{"compound": "an interstitial H2 molecule in amorphous In-Ga-Zn oxide (In:Ga:Zn = 1:3:6)", "system": "Fermi level at the conduction band minimum, against H2 gas", "method": "HSE06 (relaxed in HSE06)", "remark": "a learned potential made the glass; not checked against measurements", "standard deviation in the energy of formation of non-dissociated H2 across sites adjoining voids (net charge 0) [eV]": 0.11}
{"compound": "one absorbed water molecule (undissociated or split into a hydroxyl pair) in amorphous InGaZnO4 at a reduced mass density of 5.53 g/cm³", "system": "Fermi level at the conduction band minimum, against water vapour", "method": "HSE06", "remark": "a learned potential made the glass; not checked against measurements, and a related check on crystals missed; without dispersion", "standard deviation over sites beside voids of the formation energy (charge 0, as two hydroxyls) [eV]": 0.28, "standard deviation over sites beside voids of the formation energy (charge 0, as a whole molecule) [eV]": 0.19}
{"compound": "one added water molecule (whole or as two hydroxyls) in amorphous In-Zn oxide (In:Zn = 1:3)", "system": "Fermi level at the conduction band minimum, against water vapour", "method": "HSE06 (relaxed in HSE06)", "remark": "a learned potential made the glass; not checked against measurements, and a related check on crystals missed; without dispersion; the sites that gave a value needn't be typical", "standard deviation over sites beside voids of the formation energy (charge 0, as a whole molecule) [eV]": 0.34}
{"compound": "interstitial O2 in a-InGaZnO with In:Ga:Zn = 3:1:2", "system": "vs. gas-phase O2, Fermi level set to the CB edge", "method": "HSE06", "remark": "a learned potential made the glass; not checked against measurements, and a related check on crystals missed; without dispersion", "site-to-site spread (1σ) in formation energy next to voids for charge state 0 [eV]": 0.68, "site-to-site spread (1σ) in formation energy next to voids for charge state -1 [eV]": 0.30, "site-to-site spread (1σ) in formation energy next to voids for charge state -2 [eV]": 0.38}
{"compound": "absorbed moisture (a single H2O, molecular or as two -OH groups) in amorphous indium-gallium-zinc oxide with a metal atom ratio of 3:2:1", "system": "Fermi level at the conduction band minimum, against water vapour", "method": "HISS", "remark": "a learned potential made the glass; not checked against measurements, and a related check on crystals missed; without dispersion", "standard deviation over sites beside voids of the formation energy (charge 0, as two hydroxyls) [eV]": 0.48, "standard deviation over sites beside voids of the formation energy (charge 0, as a whole molecule) [eV]": 0.27}
{"compound": "interstitial H2 in a-InGaZnO with In:Ga:Zn = 2:1:3", "system": "vs. gas-phase H2, Fermi level set to the CB edge", "method": "HISS", "remark": "a learned potential made the glass; not checked against measurements", "standard deviation in the energy of formation of non-dissociated H2 across sites adjoining voids (net charge 0) [eV]": 0.15}
{"compound": "absorbed moisture (a single H2O, molecular or as two -OH groups) in amorphous indium-gallium-zinc oxide with a metal atom ratio of 4:2:3", "system": "Fermi level at the conduction band minimum, against water vapour", "method": "HISS", "remark": "a learned potential made the glass; not checked against measurements, and a related check on crystals missed; without dispersion", "standard deviation over sites beside voids of the formation energy (charge 0, as two hydroxyls) [eV]": 0.38, "standard deviation over sites beside voids of the formation energy (charge 0, as a whole molecule) [eV]": 0.20}